Simulation summary

1. amorphous phase of In-Ga-Zn-O with 1:1:2 cation stoichiometry, O atom (bonded to 2 In and 1 Zn; 3.69 Å from the defect) at an O vacancy holding one H (charge -1; as H on metal; the missing O was bonded to 1 Ga and 2 Zn; nearest metals Zn at 1.6 Å, Zn at 1.9 Å, Ga at 2.0 Å, Zn at 2.9 Å and Ga at 3.3 Å): r²SCAN (remark: such values missed their lab check; a learned potential made the glass; it may ionize in a larger cell; metals trap two of the electrons, and in HSE06 such forms are almost never as stable as charge +1) electric quadrupole coupling constant C_Q of the O-17 nucleus 4.81 MHz, asymmetry parameter of the nuclear quadrupole interaction 0.58
2. low-density a-InGaZnO₄ (ρ = 5.24 g/cm³), O atom (bonded to 3 In at 2.13 to 2.16 Å), melt-quench model no. 2, without defects: LAK on r2SCAN geometries (remark: such values missed their lab check; a learned potential made the glass) electric quadrupole coupling constant C_Q of the O-17 nucleus 1.72 MHz
3. amorphous phase of In-Ga-Zn-O with 2:2:1 cation stoichiometry, O atom (bonded to 1 In, 1 Ga and 1 Zn at 1.81 to 2.15 Å), melt-quench model no. 3, without defects: r2SCAN with semicore states (remark: such values missed their lab check; a learned potential made the glass) electric quadrupole coupling constant C_Q of the O-17 nucleus 5.92 MHz
4. amorphous Ga-Zn oxide (Ga:Zn = 2:1), O atom (bonded to 1 Ga and 3 Zn; 3.99 Å from the defect) at an O vacancy holding one H (charge +1; as H on metal; the missing O was bonded to 2 Ga and 2 Zn; nearest metals Ga at 1.8 Å, Zn at 2.1 Å, Ga at 2.4 Å, Zn at 2.6 Å and Ga at 3.4 Å): LAK on r2SCAN geometries (remark: such values missed their lab check; a learned potential made the glass) electric quadrupole coupling constant C_Q of the O-17 nucleus -4.04 MHz
5. amorphous phase of In-Ga-Zn-O with 1:3:2 cation stoichiometry, O atom (neighbours Ga at 1.87 Å (which has 4 O), Ga at 1.92 Å (3 O), In at 2.09 Å (5 O); 2.3 Å from the defect) at an O vacancy (charge 0; the missing O was bonded to 1 In, 1 Ga and 1 Zn; nearest metals Ga at 1.4 Å, Zn at 1.6 Å, In at 2.4 Å, Ga at 3.1 Å and In at 3.4 Å): LAK on r2SCAN geometries (remark: such values missed their lab check; a learned potential made the glass) electric quadrupole coupling constant C_Q of the O-17 nucleus 5.78 MHz, asymmetry parameter of the nuclear quadrupole interaction 0.18
6. amorphous phase of In-Ga-Zn-O with 5:1:3 cation stoichiometry, O atom (bonded to 1 In, 1 Ga and 2 Zn; 2.75 Å from the defect) at interstitial H (charge +1; as a hydroxyl; nearest metals In at 2.3 Å, In at 2.5 Å, In at 2.6 Å, Ga at 2.6 Å and In at 3.2 Å): HSE06 on r2SCAN geometries (remark: such values missed their lab check; a learned potential made the glass) electric quadrupole coupling constant C_Q of the O-17 nucleus 2.69 MHz
7. amorphous phase of In-Ga-Zn-O with 1:1:4 cation stoichiometry, O atom (of a hydroxyl; neighbours Zn at 1.99 Å (which has 4 O), Zn at 2.04 Å (5 O), Zn at 2.14 Å (5 O); H at 0.984 Å; 0.98 Å from the defect) at interstitial H (charge +1; as a hydroxyl; nearest metals Zn at 2.3 Å, Zn at 2.4 Å, Zn at 2.4 Å, Zn at 2.6 Å and Zn at 2.7 Å): r²SCAN (remark: such values missed their lab check; a learned potential made the glass; includes a lasting rearrangement of the glass) electric quadrupole coupling constant C_Q of the O-17 nucleus -5.44 MHz, asymmetry parameter of the nuclear quadrupole interaction 0.32
8. amorphous In-Ga-Zn oxide (In:Ga:Zn = 2:1:1), O atom (bonded to 1 In, 1 Ga and 2 Zn; to 1 In and 2 Zn without the defect; 3.73 Å from the defect) at interstitial H (charge -1; as H on metal; nearest metals In at 1.8 Å, Zn at 1.9 Å, Zn at 1.9 Å, Zn at 2.3 Å and Ga at 3.2 Å): LAK on r2SCAN geometries (remark: such values missed their lab check; a learned potential made the glass; usually not the lowest form at this charge) electric quadrupole coupling constant C_Q of the O-17 nucleus 2.81 MHz
9. amorphous In-Ga mixed oxide with a molar In-to-Ga ratio of 1:5, O atom (bonded to 3 Ga; 3.18 Å from the defect) at an O vacancy holding one H (charge -1; as H on metal; the missing O was bonded to 3 Ga; nearest metals Ga at 2.1 Å, Ga at 2.2 Å, Ga at 2.3 Å, Ga at 3.1 Å and Ga at 3.7 Å): HSE06 on r2SCAN geometries (remark: such values missed their lab check; a learned potential made the glass; metals trap two of the electrons, and in HSE06 such forms are almost never as stable as charge +1; includes a lasting rearrangement of the glass) electric quadrupole coupling constant C_Q of the O-17 nucleus 5.02 MHz
10. amorphous phase of In-Ga-Zn-O with 4:2:3 cation stoichiometry, O atom (bonded to 3 In and 1 Zn; 2.65 Å from the defect) at interstitial H (charge -1; as H on metal; nearest metals Zn at 1.6 Å, In at 1.9 Å, In at 2.4 Å, In at 3.1 Å and In at 3.2 Å): r²SCAN (remark: such values missed their lab check; a learned potential made the glass; usually not the lowest form at this charge; includes a lasting rearrangement of the glass) electric quadrupole coupling constant C_Q of the O-17 nucleus -2.10 MHz, asymmetry parameter of the nuclear quadrupole interaction 0.52
11. amorphous phase of In-Ga-Zn-O with 1:3:6 cation stoichiometry, O atom (bonded to 1 In, 1 Ga and 1 Zn; 3.11 Å from the defect) at an O vacancy holding one H (charge +1; as H on metal; the missing O was bonded to 2 In, 1 Ga and 1 Zn; nearest metals In at 1.8 Å, Zn at 2.2 Å, Ga at 2.2 Å, In at 2.5 Å and Zn at 3.4 Å): r²SCAN (remark: such values missed their lab check; a learned potential made the glass; includes a lasting rearrangement of the glass) electric quadrupole coupling constant C_Q of the O-17 nucleus 4.51 MHz, asymmetry parameter of the nuclear quadrupole interaction 0.64
12. amorphous In-Zn mixed oxide with a molar In-to-Zn ratio of 5:1, O atom (bonded to 4 In; to 3 In without the defect; 2.56 Å from the defect) at an O vacancy holding two H (charge 0; as two H on metals; the missing O was bonded to 3 In; nearest metals In at 2.0 Å, In at 2.1 Å, In at 2.3 Å, In at 2.8 Å and In at 3.3 Å): HSE06 on r2SCAN geometries (remark: such values missed their lab check; a learned potential made the glass) electric quadrupole coupling constant C_Q of the O-17 nucleus 3.03 MHz
13. amorphous In-Ga-Zn oxide (In:Ga:Zn = 3:1:2), O atom (bonded to 3 In at 2.11 to 2.15 Å), defect-free, quenched sample 4: r2SCAN with semicore states (remark: such values missed their lab check; a learned potential made the glass) electric quadrupole coupling constant C_Q of the O-17 nucleus 5.21 MHz
14. amorphous phase of In-Ga-Zn-O with 2:1:2 cation stoichiometry, O atom (bonded to 2 In and 2 Zn; 3.00 Å from the defect) at an O vacancy (charge 0; the missing O was bonded to 3 In and 1 Ga; nearest metals Ga at 1.6 Å, In at 1.9 Å, In at 2.4 Å, In at 2.4 Å and Ga at 3.5 Å): LAK on r2SCAN geometries (remark: such values missed their lab check; a learned potential made the glass) electric quadrupole coupling constant C_Q of the O-17 nucleus -1.71 MHz
15. amorphous In-Ga oxide (In:Ga = 1:2), O atom (bonded to 3 Ga; to 1 In and 3 Ga without the defect; 3.89 Å from the defect) at interstitial H (charge -1; as a hydroxyl; nearest metals Ga at 2.3 Å, Ga at 2.5 Å, In at 2.7 Å, Ga at 2.9 Å and In at 3.1 Å): r²SCAN (remark: such values missed their lab check; a learned potential made the glass; metals trap two of the electrons, and in HSE06 such forms are almost never as stable as charge +1) electric quadrupole coupling constant C_Q of the O-17 nucleus 6.09 MHz, asymmetry parameter of the nuclear quadrupole interaction 0.31
16. amorphous In-Zn mixed oxide with a molar In-to-Zn ratio of 1:1, O atom (bonded to 2 In and 2 Zn; 2.65 Å from the defect) at an O vacancy holding one H (charge -1; as H on metal; the missing O was bonded to 2 In and 1 Zn; nearest metals In at 1.6 Å, In at 1.8 Å, Zn at 2.3 Å, In at 3.2 Å and In at 3.3 Å): LAK on r2SCAN geometries (remark: such values missed their lab check; a learned potential made the glass; the structure isn't a minimum in HSE06; it may ionize in a larger cell; metals trap two of the electrons, and in HSE06 such forms are almost never as stable as charge +1) electric quadrupole coupling constant C_Q of the O-17 nucleus -1.05 MHz
17. amorphous In-Ga mixed oxide with a molar In-to-Ga ratio of 3:1, O atom (bonded to 2 In and 1 Ga; 3.82 Å from the defect) at interstitial H (charge -1; as a hydroxyl; nearest metals In at 2.5 Å, In at 2.7 Å, In at 2.7 Å, In at 2.7 Å and In at 2.8 Å): LAK on r2SCAN geometries (remark: such values missed their lab check; a learned potential made the glass; it may ionize in a larger cell; metals trap two of the electrons, and in HSE06 such forms are almost never as stable as charge +1) electric quadrupole coupling constant C_Q of the O-17 nucleus 4.97 MHz
18. amorphous phase of In-Ga-Zn-O with 3:2:1 cation stoichiometry, O atom (bonded to 3 In at 2.09 to 2.13 Å), melt-quench model no. 1, without defects: r2SCAN with semicore states (remark: such values missed their lab check; a learned potential made the glass) electric quadrupole coupling constant C_Q of the O-17 nucleus 4.64 MHz
19. amorphous In2O3, O atom (bonded to 4 In; 3.01 Å from the defect) at an O vacancy holding one H (charge -1; as H on metal; the missing O was bonded to 3 In; nearest metals In at 1.4 Å, In at 1.9 Å, In at 2.3 Å, In at 3.1 Å and In at 3.8 Å): r²SCAN (remark: such values missed their lab check; a learned potential made the glass; metals trap two of the electrons, and in HSE06 such forms are almost never as stable as charge +1) electric quadrupole coupling constant C_Q of the O-17 nucleus -1.05 MHz, asymmetry parameter of the nuclear quadrupole interaction 0.50
20. amorphous phase of In-Ga-Zn-O with 2:1:3 cation stoichiometry, O atom (bonded to 1 In and 3 Zn at 1.94 to 2.12 Å), melt-quench model no. 1, without defects: r2SCAN with semicore states (remark: such values missed their lab check; a learned potential made the glass) electric quadrupole coupling constant C_Q of the O-17 nucleus 3.76 MHz
21. amorphous phase of In-Ga-Zn-O with 1:2:1 cation stoichiometry, O atom (bonded to 1 In and 2 Ga; 2.49 Å from the defect) at interstitial H (charge -1; as a hydroxyl; nearest metals Zn at 2.3 Å, Ga at 2.4 Å, Zn at 2.9 Å, In at 2.9 Å and Ga at 3.0 Å): r²SCAN (remark: such values missed their lab check; a learned potential made the glass; metals trap two of the electrons, and in HSE06 such forms are almost never as stable as charge +1; includes a lasting rearrangement of the glass) electric quadrupole coupling constant C_Q of the O-17 nucleus 3.10 MHz, asymmetry parameter of the nuclear quadrupole interaction 0.54
22. amorphous phase of In-Ga-Zn-O with 10:1:1 cation stoichiometry, O atom (bonded to 4 In; 3.02 Å from the defect) at an O vacancy (charge +2; the missing O was bonded to 4 In; nearest metals In at 2.3 Å, In at 2.4 Å, In at 2.4 Å, In at 2.8 Å and In at 3.4 Å): LAK on r2SCAN geometries (remark: such values missed their lab check; a learned potential made the glass) electric quadrupole coupling constant C_Q of the O-17 nucleus 1.70 MHz